- SbB$_{3}$N$_{2}$P$_{2}$ (space group Pm), pressurized to 20 GPa: GGA-PBEsol volume 9.6 Å³/atom
- Ga$_{4}$AlNAs$_{4}$ (space group I$\bar{4}$m2): SevenNet-l3i5 (machine-learned potential) volume 20.8 Å³/atom
- B$_{2}$NP (space group P3m1), +1% axial strain in the [0001] direction: GGA-PBEsol volume 8.8 Å³/atom
- GeSi$_{3}$O$_{8}$ (space group P312): SevenNet-0+D3(BJ) (machine-learned potential) ΔE$_{f}$ -2.53 eV atom⁻¹